compound & symmetry & theory & remark & energy per atom referenced to the I4/mcm structure [meV/atom] \\
\hline
ordered In0.5Al0.5Te & R-3m, rhombohedral & LDA & doubtful: it includes the strain energy of another functional's geometry & 42.54 \\
ordered In0.5Al0.5S & Pnma, orthorhombic & OFR2 & doubtful: it includes the strain energy of another functional's geometry & 121.7 \\